1. Cu2SrGeS4 (P3221), neutral missing sulfur atom (site 1 of 2), relative to the pure elements, supercell of 24 atoms: BEEF-vdW (remark: doubtful: it includes the strain energy of another functional's geometry) formation enthalpy 1.7 eV
2. Mo2SSe2Te (C2/m): HSE06+D3 lattice constant a 27.25 Å, b lattice parameter 3.283 Å, unit-cell parameter c 5.668 Å, crystallographic density D_x 6.786 g/cc, ⟨d_NN⟩ 2.477 Å, conventional unit cell angle β 100.4 degrees
3. In7Ir2Ca (I4/mmm), neutral missing indium atom (12-fold site), 30-atom simulation cell: r2SCAN+rVV10 density of states within about 0.4 eV of the Fermi energy 0.503 states/eV per atom
4. InAu2Ca (10-10) (P63/mmc), film 4.1 angstroms in thickness: PBEsol calculated bandgap energy 0.0 eV
5. Sc2MgB6, (10-10)-oriented slab, t_film ≈ 14 Å, surface ∥ parent {11-20}_hex: vdW-DF2 density of states within about 0.2 eV of the Fermi energy 0.234 states/eV per atom
6. D022 VPt3 (I4/mmm), Sc substituting for Pt (site 2 of 2), 1 in 27: AM05 (remark: doubtful: it includes the strain energy of another functional's geometry) substitutional energy -1.3 eV
7. GaAlCaBa2P4 (Cm): TPSS (remark: doubtful: it includes the strain energy of another functional's geometry) E_form -1.0 eV per atom
8. Zr2PtGa2 (P4/mbm), (100) surface, 13.0 Å film: r2SCAN surface energy γ 2.0 J m-2
9. KNa2P, (110) film, about 8 Å thick (on the ordered crystal's own axes): PBEsol EA 3.0 eV
10. Cd4NbTa5 (Cmmm): PET-MAD-S 1.6 (machine-learned potential) v_t (polycrystal) 2.047 km s⁻¹, Θ_D (elastic) 255.1 K
11. delta′-NbN (P63/mmc), fluorine substitutional on nitrogen, x_F = 25%: LDA (VWN)+SOC density of states within about 0.4 eV of the Fermi energy 0.551 states/eV per atom
12. RbDyO2 (R-3m): r2SCAN density of states within about 0.4 eV of the Fermi energy 0.654 states/eV per atom, spin polarisation near the Fermi level -100 %, largest local spin magnetic moment μ_spin 4.813 μ_B
13. Ag2GeTe3 (Cmc21): HSE06 cell volume per atom 32 Å³ per atom
14. ScTe2 (Immm): PET-OMAD-S (machine-learned potential) cell volume per atom 26 Å³ per atom
15. GaLa2Si5 (Amm2): optB88-vdW (remark: doubtful: it includes the strain energy of another functional's geometry) E_form -0.4 eV per atom
16. Ni3Co4 (0001) (P63/m), film 4.0 angstroms in thickness: HSE06 calculated bandgap energy 0.0 eV
17. GaCoMo4Se7S (R3m): PET-OMat-S (machine-learned potential) cell volume per atom 20 Å³ per atom
18. Cu2HPS4 (P1): SG4 cell volume per atom 16 Å³ per atom
19. Ba7Al4Ge9 (Fmm2), Cd substituting for Al (4-fold site), 1 in 8: HSE06 density of states within about 0.4 eV of the Fermi energy 0.256 states/eV per atom
20. SrLiAs (Pnma): HSE06 E_form -1.2 eV per atom
21. alpha′-InAg3, strontium substitutional on silver, 1 of 24 replaced: BLYP density of states within about 0.4 eV of the Fermi energy 0.338 states/eV per atom
22. Al2Cu3CoHf2 (P3m1): OFR2 density of states within about 0.4 eV of the Fermi energy 0.503 states/eV per atom
23. RuCoZr2Si2 (C2/m): LDA density of states within about 0.4 eV of the Fermi energy 0.587 states/eV per atom
24. AlGa2PSb2 (I-4m2), neutral antimony antisite on the gallium site, 30-atom simulation cell: evGW0@r2SCAN calculated largest spacing between adjacent energy levels near the Fermi level 0.771 eV, calculated energy gap between occupied and unoccupied states 0.771 eV